Calculated properties

Compound & Space group & Method & Result \\
\hline
SrAl2O(BO3)2 & R-3c & r²SCAN & mean Bader basin volume V$_{Bader}$ of Sr 16.8 Å^3; mean Bader basin volume V$_{Bader}$ of Al 3.6 Å^3; mean Bader basin volume V$_{Bader}$ of B 1.6 Å^3; mean Bader basin volume V$_{Bader}$ of O 18.3 Å^3 \\
Na$_5$InI$_6$ & C2/m & r²SCAN+rVV10 & mean Bader basin volume V$_{Bader}$ of Na 10.4 Å^3; mean Bader basin volume V$_{Bader}$ of In 30.3 Å^3; mean Bader basin volume V$_{Bader}$ of I 55.0 Å^3 \\
Ta3AsSe3 & P63/m & r²SCAN & mean Bader basin volume V$_{Bader}$ of Ta 14.4 Å^3; mean Bader basin volume V$_{Bader}$ of As 20.6 Å^3; mean Bader basin volume V$_{Bader}$ of Se 26.6 Å^3 \\
CsRb(SeH)$_2$ & Pm & r²SCAN+rVV10 & mean Bader basin volume V$_{Bader}$ of Cs 39.5 Å^3; mean Bader basin volume V$_{Bader}$ of Rb 31.7 Å^3; mean Bader basin volume V$_{Bader}$ of H 9.2 Å^3; mean Bader basin volume V$_{Bader}$ of Se 45.5 Å^3 \\
Ta$_2$V$_4$Co$_3$C$_3$ & C2/c & r²SCAN & mean Bader basin volume V$_{Bader}$ of Ta 14.1 Å^3; mean Bader basin volume V$_{Bader}$ of V 8.7 Å^3; mean Bader basin volume V$_{Bader}$ of Co 14.3 Å^3; mean Bader basin volume V$_{Bader}$ of C 10.3 Å^3 \\
Al$_2$VO$_5$ & Cmcm & r²SCAN+U & mean Bader basin volume V$_{Bader}$ of Al 3.2 Å^3; mean Bader basin volume V$_{Bader}$ of V 7.1 Å^3; mean Bader basin volume V$_{Bader}$ of O 13.3 Å^3 \\
Ca2Zn4GaAl3 & P-4m2 & r²SCAN & mean Bader basin volume V$_{Bader}$ of Ca 14.4 Å^3; mean Bader basin volume V$_{Bader}$ of Zn 23.4 Å^3; mean Bader basin volume V$_{Bader}$ of Ga 21.3 Å^3; mean Bader basin volume V$_{Bader}$ of Al 15.8 Å^3 \\
HfZrCSb & P63mc & r²SCAN & mean Bader basin volume V$_{Bader}$ of Hf 13.4 Å^3; mean Bader basin volume V$_{Bader}$ of Zr 13.8 Å^3; mean Bader basin volume V$_{Bader}$ of C 15.2 Å^3; mean Bader basin volume V$_{Bader}$ of Sb 28.3 Å^3 \\
RhIrCu & P4/nmm & r²SCAN & mean Bader basin volume V$_{Bader}$ of Rh 14.0 Å^3; mean Bader basin volume V$_{Bader}$ of Ir 14.3 Å^3; mean Bader basin volume V$_{Bader}$ of Cu 11.2 Å^3 \\
CaYAgAl & F-43m & r²SCAN & mean Bader basin volume V$_{Bader}$ of Ca 14.2 Å^3; mean Bader basin volume V$_{Bader}$ of Y 18.5 Å^3; mean Bader basin volume V$_{Bader}$ of Ag 31.2 Å^3; mean Bader basin volume V$_{Bader}$ of Al 34.1 Å^3 \\
Sc5Pd4Al & P4/mmm & r²SCAN & mean Bader basin volume V$_{Bader}$ of Sc 11.2 Å^3; mean Bader basin volume V$_{Bader}$ of Pd 25.2 Å^3; mean Bader basin volume V$_{Bader}$ of Al 25.3 Å^3 \\
CoInCrS3 & P21/m & r²SCAN & mean Bader basin volume V$_{Bader}$ of Co 11.1 Å^3; mean Bader basin volume V$_{Bader}$ of In 27.0 Å^3; mean Bader basin volume V$_{Bader}$ of Cr 9.6 Å^3; mean Bader basin volume V$_{Bader}$ of S 23.7 Å^3 \\